crystal; space group; method; calculated lowest direct bandgap [eV]; experiment
tetragonal Ge3Ru2; P-4c2; PBE; 0.329; band gap 0.34 eV (high-temperature, thermal gap)
AlBN2; R3m; HSE03; 5.061; -